YMn2GeC (space group Cmcm), FM; DFT-LDA; electronic DOS in a window of about ±0.4 eV centered on the Fermi energy 0.767 states/eV per atom; spin polarization P close to the Fermi level -1.52 %; largest single-site spin moment (m_max) 1.041 Bohr magnetons